r2SCAN+rVV10 on rescaled rev-vdW-DF2 geometries predicts that inward hopping of B at the Al termination of RuAl(100) (1.4 B atoms/nm², from its most stable site on the surface to that up to 2.15 Å deep) (remark: not checked against measurements; not the effective barrier, as the route passes a lower minimum that would trap the atom) has a transition-state energy relative to the initial state, excluding zero-point energy of 0.81 eV.